* Al8Ir2Rh, slab cut parallel to the (001) plane, ca. 11 Å thick, in the ordered crystal's own setting, outermost Al sites occupied by Ti: DFT-r2SCAN DOS near E_F (about ±0.2 eV) 0.493 states/eV per atom, spin polarisation near the Fermi level 35.71 %, largest single-site spin moment (m_max) 1.088 μB
* tetragonal AuGaMg2Sr(100) slab (I4mm, no. 107), slab thickness = 6.6 Å: HSEsol DOS near E_F (about ±0.2 eV) 0.465 states/eV per atom